Crystal & Space group & Method & Result \\
\hline
tetragonal AgAu$_{5}$Sb & P4/mmm & DFT (r2SCAN) & shear modulus 18.6 GPa; Young's modulus E 52.8 GPa; ν 0.42; ρ 14.7 g/cm^3; B 112 GPa; elastic anisotropy (universal index) 0.63 \\
Sc6RuIn3 & P21/m & DFT (r2SCAN) & minimum scandium–ruthenium bond distance d$_{min}$ 2.65 Å; minimum scandium–indium bond distance d$_{min}$ 2.93 Å; nearest-neighbour spacing d(Sc–Sc) 3.08 Å \\
cubic NbFe$_{4}$Ga & F-43m & hybrid DFT (HSE06) & calculated energy band gap 0.00 eV \\
orthorhombic EuAlH$_{5}$ & P2$_{1}$2$_{1}$2$_{1}$ & DFT (r2SCAN) & convex hull distance ΔE$_{hull}$ 0.0 meV/atom; cohesive energy 2.90 eV/atom; ρ 4.38 g/cm^3 \\
α-LiNH$_{2}$ & - & hybrid DFT (HSE06) & calculated minimum direct band gap 5.07 eV; calculated E$_{g}$ (with SOC) 4.88 eV \\
triclinic C$_{22}$H$_{24}$N$_{2}$O$_{6}$ & P-1 & r2SCAN+rVV10 shifted to the HSE06 gap & calculated E$_{onset}$ − E$_{g}$ 0.38 eV; optical absorption edge at 10 μm⁻¹ (direct transitions only) 2.68 eV; α$_{dir}$(589 nm) 0.00 per μm; ideal solar cell efficiency for a 0.5 μm thick absorber with direct absorption only 6.4 % \\
monoclinic CsCrV$_{2}$O$_{7}$ & P2/c & r2SCAN+U & m$_{e}$* (DOS) 8.9 mₑ; effective density of states in the conduction band at 300 K 6.7e+20 per cm³; energy separation to the next conduction band of the same spin 0.00 eV; E$_{CBM}$(opposite spin) − E$_{CBM}$ 0.00 eV; hole mass 13 mₑ; hole DOS mass m$_{dh}$ 15 mₑ \\
monoclinic K$_{2}$LiBO$_{3}$ & C2 & DFT (r2SCAN) & m$_{e}$* 0.55 mₑ \\
Hf2RhPd & C2/m & DFT (r2SCAN) & minimum hafnium–rhodium bond distance d$_{min}$ 2.66 Å; minimum hafnium–palladium bond distance d$_{min}$ 2.76 Å \\
orthorhombic BiGa$_{2}$OF$_{7}$ & Imm2 & hybrid DFT (HSE06) & calculated energy band gap 6.00 eV \\
orthorhombic AlOCl & Pca2$_{1}$ & r2SCAN+rVV10 & Bader volume averaged over Al sites 3.8 Å3; Bader volume averaged over O sites 16.6 Å3; Bader volume averaged over Cl sites 34.6 Å3 \\
Li6MnBr8 & Fm-3m & r2SCAN+U & m$_{e}$* 8.90 mₑ \\